Relaxed structures from a DFT study of interstitial H at the Si core of the 90° Shockley partial in SiC (F-43m)

They can include metastable forms and reference structures, such as a clean host or a free molecule. Learned potentials proposed many of the starting structures, and made any amorphous part.

The defect in the dipole's cell (C288HSi288, charge +1), relaxed in r2SCAN:
577
Lattice="15.0888 -15.1411 0.0158 16.9147 15.1411 -0.0209 0 0 12.3218" pbc="T T T"
Si 17.45 -12.28 0.013
C 12.052 -10.413 0.01
Si 13.834 -9.777 0.009
C 8.442 -7.879 0.016
C 13.823 -7.882 0.007
Si 15.607 -7.253 0.006
C 15.645 -5.363 0.006
C 20.928 -5.383 0.007
Si 22.7 -4.787 0.023
Si 6.599 -4.696 0.009
Si 12.092 -4.717 0.003
Si 17.433 -4.734 0.004
C 22.753 -2.902 0.024
C 27.843 -2.917 0.007
C 6.524 -2.798 0.002
C 12.198 -2.823 0.003
C 17.54 -2.845 0.002
Si 2.87 -2.199 0.011
Si 14.04 -2.197 0.005
C 2.611 -0.31 0.032
C 14.3 -0.313 0.008
Si 0.8 0.323 0.002
Si 6.045 0.38 0.007
C 16.282 2.212 0
C 27.266 2.159 0.004
C 11.076 2.35 -0.003
Si 18.084 2.844 -0.005
Si 29.04 2.831 -0.007
Si 12.833 2.903 0.003
C 18.155 4.735 0.001
C 23.549 4.684 0.028
C 12.869 4.766 0.007
Si 25.351 5.332 0.004
Si 9.347 5.391 -0.008
Si 14.633 5.38 0.004
Si 19.952 5.355 0.005
C 9.34 7.241 -0.001
C 14.636 7.256 0.006
C 19.967 7.255 0.002
Si 11.105 7.853 0.021
Si 16.401 7.889 0
Si 21.755 7.888 0.006
C 11.081 9.714 0.048
C 16.362 9.775 -0.005
C 21.73 9.793 -0.005
Si 12.826 10.355 0.006
Si 18.125 10.409 -0.008
C 18.028 12.299 -0.017
Si 14.467 12.908 -0.019
Si 10.932 0.507 0.145
Si 23.544 2.757 0.065
Si 24.522 -2.324 0.17
C 25.055 -0.5 0.606
Si 8.82 0.508 1.193
C 26.588 -0.493 1.315
C 13.049 -12.934 1.545
Si 14.809 -12.293 1.549
C 14.736 -10.405 1.548
C 20.03 -10.366 1.531
Si 16.502 -9.769 1.548
C 11.13 -7.885 1.547
C 16.491 -7.884 1.546
C 21.776 -7.883 1.539
Si 12.929 -7.253 1.548
Si 18.261 -7.25 1.545
C 12.967 -5.351 1.549
C 18.293 -5.37 1.544
C 7.549 -5.294 1.546
Si 20.068 -4.754 1.547
Si 9.368 -4.666 1.511
Si 14.774 -4.729 1.547
C 20.151 -2.871 1.54
C 14.881 -2.836 1.55
C 9.411 -2.733 1.454
Si 11.343 -2.153 1.529
Si 16.7 -2.204 1.541
C 22.173 -0.382 1.489
C 16.94 -0.318 1.528
Si 18.766 0.311 1.499
Si 30.167 0.313 1.509
C 3.259 2.23 1.531
C 13.651 2.22 1.543
C 18.963 2.2 1.529
C 8.452 2.318 1.473
Si 20.797 2.805 1.534
Si 4.977 2.909 1.521
Si 15.431 2.852 1.542
Si 10.206 2.952 1.531
C 15.497 4.737 1.543
C 20.847 4.71 1.543
C 26.243 4.668 1.538
C 10.221 4.796 1.541
Si 6.696 5.405 1.513
Si 11.993 5.383 1.547
Si 17.277 5.369 1.541
C 17.291 7.26 1.541
C 22.667 7.254 1.548
Si 13.748 7.874 1.548
Si 19.071 7.891 1.54
C 13.713 9.75 1.549
C 19.04 9.789 1.535
Si 15.461 10.395 1.536
Si 20.819 10.43 1.534
C 15.368 12.281 1.522
Si 17.105 12.93 1.522
C 16.883 14.821 1.515
Si 11.129 -9.803 1.551
Si 23.547 -7.293 1.552
Si 7.544 -7.231 1.558
C 23.542 -5.447 1.56
Si 25.291 -4.838 1.626
C 3.824 -2.811 1.553
Si 21.925 -2.273 1.554
Si 26.963 -2.329 1.554
Si 5.608 -2.145 1.565
C 5.341 -0.254 1.598
C 11.759 -0.299 1.594
Si 3.476 0.347 1.56
Si 13.509 0.33 1.562
Si 26.267 2.728 1.551
Si 22.654 5.329 1.567
C 11.989 7.244 1.557
C 25.262 -2.995 1.715
C 24.384 2.108 1.656
Si 23.92 0.232 1.869
C 9.096 -0.279 2.903
Si 8.599 -2.108 3.026
C 29.273 -0.336 3.008
Si 21.343 0.268 3.019
Si 27.397 0.265 2.962
Si 7.578 2.951 3.022
C 7.58 4.801 3.046
C 15.712 -12.925 3.086
Si 17.459 -12.284 3.09
C 12.049 -10.42 3.088
C 17.393 -10.401 3.086
Si 13.831 -9.781 3.087
Si 19.147 -9.758 3.082
C 8.441 -7.881 3.095
C 13.823 -7.886 3.086
C 19.131 -7.888 3.084
Si 15.607 -7.255 3.085
Si 20.895 -7.274 3.082
Si 10.236 -7.231 3.084
C 15.646 -5.366 3.085
C 20.904 -5.418 3.086
C 10.257 -5.301 3.073
Si 22.67 -4.846 3.093
Si 12.082 -4.705 3.088
Si 17.433 -4.735 3.084
Si 6.65 -4.639 3.092
C 22.676 -3.021 3.09
C 27.846 -2.904 3.102
C 12.165 -2.804 3.098
C 17.537 -2.848 3.081
C 6.644 -2.666 3.089
Si 2.862 -2.199 3.085
Si 14.028 -2.191 3.092
Si 19.328 -2.224 3.078
C 2.62 -0.307 3.079
C 14.3 -0.308 3.113
C 19.549 -0.336 3.057
Si 0.815 0.324 3.066
Si 10.872 0.348 3.099
Si 16.11 0.324 3.087
C 11.017 2.237 3.063
C 16.288 2.212 3.079
C 21.66 2.157 3.096
C 27.241 2.164 3.064
C 5.823 2.351 3.068
Si 18.09 2.841 3.074
Si 29.028 2.82 3.059
Si 12.795 2.857 3.079
C 12.847 4.735 3.085
C 18.16 4.736 3.079
C 23.546 4.683 3.128
Si 25.351 5.329 3.086
Si 9.344 5.402 3.077
Si 14.621 5.364 3.083
Si 19.958 5.358 3.082
C 14.629 7.244 3.085
C 9.338 7.252 3.084
C 19.977 7.265 3.079
Si 11.108 7.848 3.103
Si 16.396 7.883 3.081
Si 21.771 7.904 3.084
C 11.09 9.699 3.13
C 16.358 9.77 3.076
C 21.761 9.831 3.074
Si 12.825 10.358 3.094
Si 18.122 10.406 3.072
C 18.023 12.296 3.062
Si 14.461 12.916 3.054
Si 6.014 0.502 3.209
Si 23.533 2.758 3.185
Si 24.357 -2.348 3.267
C 23.844 -0.514 3.732
Si 8.106 0.511 4.259
C 22.306 -0.503 4.405
C 26.732 -0.38 4.547
C 13.034 -12.938 4.62
Si 14.802 -12.299 4.624
C 14.732 -10.408 4.627
C 20.029 -10.364 4.631
Si 11.147 -9.78 4.629
Si 16.5 -9.772 4.626
C 11.139 -7.871 4.623
C 16.488 -7.887 4.626
C 21.778 -7.882 4.624
Si 18.258 -7.254 4.624
Si 23.547 -7.283 4.639
Si 7.543 -7.232 4.636
Si 12.935 -7.248 4.625
C 12.972 -5.351 4.623
C 18.288 -5.377 4.625
C 23.544 -5.43 4.646
C 7.548 -5.298 4.632
Si 20.061 -4.768 4.625
Si 9.364 -4.664 4.625
Si 14.777 -4.73 4.625
C 20.137 -2.895 4.622
C 3.803 -2.831 4.62
C 14.888 -2.841 4.625
C 9.401 -2.733 4.624
Si 21.908 -2.33 4.612
Si 26.958 -2.272 4.631
Si 16.702 -2.204 4.622
Si 5.569 -2.147 4.622
C 16.944 -0.319 4.621
Si 3.41 0.337 4.636
Si 13.445 0.341 4.649
Si 18.747 0.315 4.603
Si 30.144 0.31 4.566
C 3.251 2.23 4.619
C 13.639 2.222 4.622
C 18.951 2.205 4.617
C 8.44 2.318 4.554
Si 15.428 2.848 4.618
Si 20.778 2.819 4.621
Si 26.337 2.808 4.636
Si 4.974 2.912 4.617
Si 10.197 2.903 4.601
C 15.494 4.735 4.622
C 20.84 4.721 4.627
C 26.278 4.713 4.621
C 10.216 4.766 4.611
Si 22.647 5.341 4.648
Si 6.698 5.401 4.597
Si 11.986 5.371 4.627
Si 17.276 5.365 4.619
C 11.986 7.235 4.639
C 17.289 7.256 4.62
C 22.664 7.26 4.629
Si 13.747 7.867 4.627
Si 19.069 7.885 4.619
C 13.714 9.741 4.627
C 19.035 9.78 4.612
Si 15.459 10.395 4.615
Si 20.812 10.42 4.612
C 15.366 12.285 4.6
Si 17.103 12.93 4.598
C 16.879 14.823 4.576
Si 25.3 -4.827 4.684
C 25.277 -2.975 4.74
Si 11.298 -2.155 4.653
C 5.157 -0.282 4.669
C 11.579 -0.27 4.698
C 24.557 2.142 4.741
Si 24.987 0.259 4.954
C 7.818 -0.282 5.979
Si 21.516 0.259 6.049
Si 8.317 -2.138 6.097
C 19.636 -0.339 6.103
C 29.357 -0.339 6.123
Si 27.563 0.264 6.08
C 21.691 2.158 6.138
C 5.873 2.257 6.143
Si 7.589 2.933 6.103
C 7.579 4.786 6.132
Si 9.345 5.387 6.149
C 18.024 12.296 6.143
Si 14.467 12.907 6.142
C 15.703 -12.926 6.167
Si 17.448 -12.28 6.165
C 12.052 -10.413 6.17
C 17.392 -10.396 6.167
Si 13.833 -9.777 6.169
Si 19.144 -9.741 6.162
C 8.442 -7.878 6.177
C 13.823 -7.882 6.167
C 19.137 -7.871 6.165
Si 15.607 -7.253 6.167
Si 20.906 -7.257 6.164
Si 10.24 -7.24 6.165
C 15.645 -5.363 6.167
C 20.928 -5.385 6.169
C 10.272 -5.324 6.152
Si 22.7 -4.787 6.184
Si 6.597 -4.697 6.17
Si 12.092 -4.716 6.163
Si 17.433 -4.734 6.165
C 22.753 -2.903 6.185
C 27.843 -2.917 6.168
C 6.52 -2.801 6.163
C 12.198 -2.824 6.161
C 17.54 -2.845 6.163
Si 2.864 -2.201 6.164
Si 14.039 -2.197 6.164
Si 19.339 -2.221 6.154
C 2.591 -0.313 6.171
C 14.303 -0.314 6.163
Si 0.79 0.322 6.154
Si 16.102 0.324 6.152
Si 6.038 0.366 6.16
C 16.282 2.212 6.159
C 27.266 2.159 6.165
C 11.074 2.344 6.156
Si 18.084 2.843 6.156
Si 23.544 2.757 6.226
Si 29.04 2.831 6.153
Si 12.83 2.9 6.162
C 18.155 4.734 6.162
C 23.549 4.684 6.189
C 12.868 4.764 6.168
Si 25.351 5.332 6.165
Si 14.632 5.378 6.164
Si 19.951 5.355 6.165
C 9.34 7.239 6.159
C 14.635 7.255 6.167
C 19.966 7.254 6.162
Si 11.104 7.852 6.181
Si 16.4 7.887 6.16
Si 21.755 7.887 6.166
C 11.08 9.713 6.208
C 16.36 9.774 6.156
C 21.729 9.79 6.156
Si 12.826 10.355 6.166
Si 18.123 10.406 6.152
Si 24.522 -2.324 6.331
Si 10.925 0.5 6.299
C 25.055 -0.5 6.767
Si 8.829 0.505 7.333
C 26.589 -0.494 7.476
C 9.412 -2.724 7.612
C 8.454 2.312 7.631
C 13.049 -12.934 7.706
Si 14.807 -12.293 7.708
C 14.736 -10.405 7.708
C 20.028 -10.369 7.694
Si 11.129 -9.803 7.712
Si 16.501 -9.769 7.707
C 11.13 -7.884 7.708
C 16.49 -7.884 7.707
C 21.777 -7.889 7.703
Si 12.929 -7.253 7.709
Si 23.546 -7.295 7.712
Si 7.544 -7.23 7.719
Si 18.26 -7.25 7.706
C 12.967 -5.351 7.709
C 18.293 -5.37 7.706
C 23.542 -5.449 7.721
C 7.549 -5.292 7.707
Si 20.068 -4.754 7.708
Si 9.368 -4.661 7.67
Si 14.774 -4.729 7.708
C 20.151 -2.871 7.702
C 3.815 -2.818 7.713
C 14.881 -2.836 7.71
Si 21.925 -2.273 7.715
Si 26.963 -2.33 7.715
Si 5.595 -2.158 7.718
Si 11.348 -2.153 7.687
Si 16.7 -2.204 7.701
C 22.172 -0.382 7.65
C 5.272 -0.269 7.726
C 11.776 -0.301 7.742
C 16.94 -0.317 7.688
Si 3.421 0.344 7.693
Si 13.519 0.33 7.717
Si 18.766 0.311 7.66
Si 30.166 0.312 7.67
C 3.252 2.231 7.689
C 13.653 2.221 7.702
C 18.963 2.2 7.69
Si 26.267 2.728 7.712
Si 20.797 2.805 7.694
Si 4.973 2.91 7.664
Si 10.208 2.949 7.686
Si 15.433 2.852 7.702
C 15.497 4.737 7.704
C 20.848 4.711 7.704
C 26.243 4.668 7.699
C 10.22 4.793 7.701
Si 22.655 5.329 7.728
Si 6.697 5.397 7.671
Si 11.992 5.382 7.706
Si 17.277 5.369 7.702
C 11.988 7.242 7.718
C 17.29 7.259 7.702
C 22.667 7.255 7.709
Si 13.748 7.873 7.708
Si 19.07 7.889 7.701
C 13.712 9.749 7.709
C 19.037 9.786 7.696
Si 15.46 10.395 7.697
Si 20.815 10.425 7.694
C 15.367 12.28 7.683
Si 17.103 12.929 7.681
C 16.881 14.822 7.675
Si 25.291 -4.839 7.786
C 24.384 2.108 7.817
C 25.262 -2.996 7.876
Si 23.92 0.232 8.03
C 9.142 -0.275 9.083
Si 27.398 0.265 9.123
C 15.709 -12.925 9.248
C 12.049 -10.421 9.249
C 17.392 -10.401 9.247
Si 13.831 -9.781 9.248
Si 19.144 -9.757 9.242
C 13.823 -7.886 9.247
C 19.131 -7.889 9.245
Si 15.607 -7.255 9.246
Si 20.895 -7.275 9.243
Si 10.236 -7.231 9.245
C 15.646 -5.365 9.246
C 20.904 -5.419 9.247
C 10.257 -5.3 9.232
Si 12.083 -4.705 9.249
Si 17.432 -4.735 9.245
C 17.537 -2.848 9.242
C 6.645 -2.654 9.247
Si 2.859 -2.201 9.246
Si 19.328 -2.224 9.239
Si 8.612 -2.111 9.189
C 2.614 -0.304 9.244
C 19.549 -0.336 9.218
C 29.274 -0.336 9.17
Si 0.807 0.325 9.229
Si 10.917 0.35 9.244
Si 16.113 0.325 9.248
Si 21.343 0.268 9.18
C 11.025 2.239 9.222
C 16.289 2.213 9.24
C 27.241 2.164 9.225
C 5.82 2.337 9.229
Si 18.091 2.842 9.235
Si 29.028 2.82 9.22
Si 7.584 2.929 9.167
Si 12.804 2.86 9.237
C 12.849 4.737 9.246
C 18.161 4.736 9.239
C 7.577 4.78 9.211
Si 25.351 5.329 9.247
Si 9.342 5.396 9.235
Si 14.623 5.365 9.244
Si 19.958 5.358 9.243
C 9.335 7.247 9.245
C 14.629 7.245 9.246
C 19.977 7.266 9.24
Si 16.396 7.883 9.241
Si 21.771 7.905 9.245
C 16.358 9.771 9.237
C 21.762 9.833 9.235
Si 18.121 10.405 9.233
C 18.021 12.296 9.223
Si 14.461 12.916 9.216
Si 17.454 -12.281 9.251
C 8.442 -7.881 9.256
Si 22.669 -4.847 9.254
Si 6.652 -4.638 9.251
C 22.676 -3.021 9.251
C 27.846 -2.904 9.263
C 12.167 -2.803 9.259
Si 14.031 -2.19 9.253
C 14.303 -0.306 9.274
Si 5.771 0.515 9.299
C 21.66 2.157 9.257
Si 23.533 2.758 9.346
C 23.546 4.683 9.289
Si 11.106 7.846 9.263
C 11.089 9.697 9.291
Si 12.825 10.357 9.255
Si 24.356 -2.349 9.428
H 7.198 0.187 9.552
C 23.844 -0.514 9.892
C 22.306 -0.503 10.566
Si 8.369 0.511 10.566
C 26.732 -0.381 10.708
Si 30.145 0.31 10.73
C 8.442 2.313 10.724
C 16.883 14.824 10.744
C 13.035 -12.938 10.782
Si 14.802 -12.298 10.788
C 14.732 -10.409 10.789
C 20.028 -10.363 10.791
Si 11.148 -9.78 10.79
Si 16.499 -9.772 10.788
C 11.14 -7.871 10.784
C 16.487 -7.887 10.787
C 21.778 -7.885 10.783
Si 18.257 -7.254 10.785
Si 23.547 -7.284 10.8
Si 7.543 -7.232 10.797
Si 12.935 -7.248 10.786
C 12.972 -5.351 10.784
C 18.287 -5.376 10.786
C 23.544 -5.431 10.807
C 7.549 -5.296 10.792
Si 20.061 -4.767 10.785
Si 25.3 -4.827 10.845
Si 9.367 -4.669 10.786
Si 14.777 -4.73 10.786
C 20.136 -2.894 10.783
C 3.806 -2.827 10.781
C 14.888 -2.84 10.786
C 9.406 -2.736 10.787
Si 21.907 -2.33 10.773
Si 26.958 -2.273 10.793
Si 5.573 -2.151 10.782
Si 11.305 -2.156 10.815
Si 16.702 -2.204 10.783
C 5.163 -0.271 10.83
C 16.943 -0.318 10.784
Si 3.39 0.34 10.813
Si 13.455 0.344 10.813
Si 18.747 0.315 10.765
C 3.25 2.232 10.781
C 13.642 2.224 10.784
C 18.951 2.205 10.779
Si 15.431 2.849 10.78
Si 20.778 2.82 10.782
Si 26.337 2.808 10.798
Si 4.97 2.92 10.79
Si 10.219 2.915 10.761
C 15.495 4.736 10.783
C 20.841 4.721 10.788
C 26.278 4.713 10.782
C 10.216 4.768 10.772
Si 22.648 5.341 10.809
Si 6.697 5.399 10.758
Si 11.989 5.373 10.788
Si 17.278 5.366 10.78
C 11.986 7.235 10.8
C 17.29 7.257 10.781
C 22.664 7.261 10.79
Si 13.748 7.868 10.788
Si 19.07 7.887 10.78
C 13.715 9.741 10.789
C 19.036 9.782 10.773
Si 15.46 10.396 10.776
Si 20.813 10.421 10.773
C 15.367 12.286 10.762
Si 17.105 12.931 10.761
C 25.277 -2.976 10.901
C 11.589 -0.267 10.86
C 24.557 2.142 10.902
Si 24.987 0.259 11.115
C 7.829 -0.29 12.137
Si 21.516 0.259 12.21
Si 27.563 0.264 12.242
C 15.705 -12.926 12.33
C 17.393 -10.396 12.329
Si 19.144 -9.74 12.326
C 19.137 -7.87 12.325
Si 20.906 -7.255 12.324
Si 10.241 -7.241 12.326
C 10.273 -5.327 12.314
Si 8.326 -2.16 12.264
Si 19.339 -2.221 12.315
C 19.637 -0.339 12.264
C 29.357 -0.339 12.286
Si 16.101 0.324 12.316
C 21.691 2.158 12.299
C 5.874 2.265 12.305
Si 7.586 2.943 12.283
C 7.58 4.79 12.292
